Task: estimate the DFT (r2SCAN) result for the (041) facet of MAB phase Mn2AlB2 (space group Cmmm).
Answer: specific surface energy 1.85 J m-2

Task: estimate the DFT (r2SCAN) result for the (100) surface of Sr2MgTeO6 (space group C2/m) (remark: may be polar).
Answer: specific surface energy 1.42 J m-2

Q: What does DFT (r2SCAN) give for the (20-23) facet of Sc4P3Te (space group P6_3/mmc)?
A: The specific surface energy is 1.23 J m-2.

Q: What does DFT (r2SCAN) give for the (010) surface of Cu2InAlSeS3 (space group P1)?
A: The specific surface energy is 0.48 J m-2.

Q: What does DFT (r2SCAN) give for the (110) surface of Rh5CdGa4 (space group P4/mmm)?
A: The specific surface energy is 1.55 J m-2.

Q: What does DFT (r2SCAN) give for the (110) facet of Mn3Co4Ge (space group I4/mmm)?
A: The specific surface energy is 2.16 J m-2.

Q: What does DFT (r2SCAN) give for the (11-20) surface of Pd2BiTe (space group P-6m2)?
A: The specific surface energy is 0.64 J m-2.

Q: What does r²SCAN+U give for the (100) facet of zincochromite (ZnCr2O4) (remark: may be polar)?
A: The specific surface energy is 2.06 J m-2.